A F–La defect pair (F_{O}–La_{Hf}) in monoclinic hafnium(IV) oxide (space group P2_1/c) (charge -1, spin 1/2, on the O site with 3 Hf at a mean 2.08 Å, about C1 symmetry, nucleus: F with 2 Hf at 2.12 to 2.20 Å, 1 La at 2.34 Å and 1 O at 2.42 Å, part of the defect, 2.12 Å from the atom with the most spin) was studied in r2SCAN on HSE06 geometries (remark: this charge is never the stable one), where its spin density integrated over the atom's Voronoi cell equals 0.010 electrons. B on C's site next to interstitial H in 3C-SiC (space group F-43m) (3C polytype, charge +1, spin 1/2, about C2v symmetry, nucleus: Si with 4 C at 1.88 to 1.90 Å, 4.78 Å from the atom with the most spin, mean of 2 alike) was studied in PBEsol on HSE06 geometries (remark: probably depends on the cell's size), where its spin density integrated over the atom's Voronoi cell equals 0.008 electrons.